Calculated properties

With PBE, we obtain for Sn2W(0001) (No. 180) (5.0 Å film) a vacuum work function of 4.4 eV.
Calculations on NbP(100) (No. 109) (6.7 Å film) with optB88-vdW yield a vacuum work function of 5.0 eV.
With LDA, we obtain for the (001) surface of FePdSi2 (P21) (9.3 Å film) (remark: doubtful) a vacuum work function of 4.9 eV.
With PBEsol, we obtain for IrRu(11-20) (No. 166) (8.1 Å film) a vacuum work function of 4.7 eV.
Calculations on IrCoHfSi2(110) (No. 67) (7.1 Å film) with PBEsol yield a vacuum work function of 4.8 eV.
With PBEsol, we obtain for the (001) surface of C49 TiSi2 (Cmcm) (5.3 Å film) a vacuum work function of 4.5 eV. Experiment gives TiSi2 (Fddd) a work function of 3.95 eV.
With PBE, we obtain for a 2D slab of SnNb3S8 a vacuum work function of 5.4 eV.
With PBE, we obtain for a (111) film of Fe (about 8 Å thick, with Co for the outermost Fe) a vacuum work function of 5.2 eV.
With PBEsol, we obtain for TiHf5C6(100) (No. 12) (14.5 Å film) a vacuum work function of 3.6 eV.
With revPBE, we obtain for rutile VO2(100) (No. 136) (11.5 Å film) a vacuum work function of 5.7 eV. In the lab, VO2 (P21/c) shows a work function of 4.81 eV.
Calculations on Co(111) (No. 227) (9.4 Å film) with r²SCAN+rVV10 yield a vacuum work function of 5.0 eV. In experiments on Co (P63/mmc), the work function is 4.8 eV (photoemission spectroscopy).
Calculations on the (11-20) surface of InGaAsSb (R3m) (6.4 Å film) with LDA yield a vacuum work function of 5.0 eV.